{"formula": "K3AlAs2", "sg": "P-1", "xc": "HSE06", "theoretical E_g^dir [eV]": 1.16, "theoretical band gap in the presence of spin-orbit coupling [eV]": 1.16}